Simulation summary

According to HSE06 hybrid DFT, B on Si's site next to a vacancy of Si in diamond cubic Si in Fd-3m (charge -1, spin 1, about C3v symmetry, nucleus: Si with 3 Si at 2.36 to 2.37 Å, with the most spin, mean of 3 alike) has a Voronoi atomic spin population ρ of 0.392 electrons, an atomic s spin population ρs (PAW sphere) of 0.054 electrons, a PAW-sphere p spin population of the atom of 0.118 electrons and a d contribution to the site's PAW-sphere spin magnetisation of 0.001 electrons.
According to PBEsol on HSE06 geometries, the point defect Pt_Si in alpha-quartz O₂Si (charge +1, spin 1/2, about C2 symmetry, nucleus: Si with 4 O at 1.59 to 1.68 Å, 3.13 Å from the atom with the most spin, mean of 2 alike) (remark: the ground state is unsure) has a Voronoi atomic spin population ρ of 0.001 electrons.
According to DD-PBE0 on HSE06 geometries, the P_Si-Cᵢ complex in 4H-CSi (4H polytype, charge 0, spin 1/2, on the hexagonal site of Si, about Cs symmetry, nucleus: Si with 5 C at 1.86 to 2.21 Å, 2.21 Å from the atom with the most spin, mean of 2 alike) has a Voronoi atomic spin population ρ of 0.034 electrons.
According to HSE06 hybrid DFT, the point defect Na_Hf in monoclinic HfO₂ (charge -2, spin 1/2, about C1 symmetry, nucleus: Hf with 7 O at 1.98 to 2.28 Å, 4.68 Å from the atom with the most spin) (remark: this charge is never the stable one) has a Voronoi atomic spin population ρ of 0.000 electrons.
At the DD-PBE0 on HSE06 geometries level, the point defect Ptᵢ in beta-N₄Si₃ (charge +1, spin 1/2, about Ci symmetry, nucleus: Si with 4 N at 1.71 to 1.77 Å, 2.84 Å from the atom with the most spin, mean of 2 alike) shows a Voronoi atomic spin population ρ of -0.002 electrons.
At the HSE06 hybrid DFT level, the point defect Siᵢ in zinc blende Si₀.₅Ge₀.₅ in F4̄3m, #216 (an ordered alloy, charge +1, spin 1/2, about C1 symmetry, nucleus: Si with 4 Ge at 2.38 to 2.40 Å, 3.47 Å from the atom with the most spin) (remark: this charge is never the stable one; sensitive to the k-mesh) shows a Voronoi atomic spin population ρ of 0.018 electrons, an atomic s spin population ρs (PAW sphere) of 0.002 electrons and a d contribution to the site's PAW-sphere spin magnetisation of 0.002 electrons.